Computed values

1. intermetallic Pt$_{4}$AuCu in P4/mmm, #123, neutral Au antisite on the Pt site (next to 4 Cu and 8 Pt), 24-atom cell, from the pure elements: r2SCAN+SOC (remark: doubtful: it includes the strain energy of another functional's geometry) E$_{f}$ 0.14 eV
2. BeZn$_{5}$S$_{3}$Se$_{3}$ in Cm, #8, neutral native Be interstitial, 36-atom cell, from the pure elements: PBEsol (remark: doubtful: it relaxed to a cell whose proportions differ from the given one's by over 8%) E$_{f}$ 2.96 eV
3. calcium scandium selenide (CaSc$_{4}$Se$_{5}$) in C2/m, #12, neutral Ca antisite on the Sc site (site 1 of 2), 30-atom cell, from the pure elements: OFR2 (remark: doubtful: it includes the strain energy of another functional's geometry) E$_{f}$ -0.59 eV
4. lanthanum iridium boride (La$_{2}$Ir$_{5}$B$_{4}$) in Fmmm, #69, neutral B monovacancy, 33-atom cell, from the pure elements: PBEsol E$_{f}$ 1.22 eV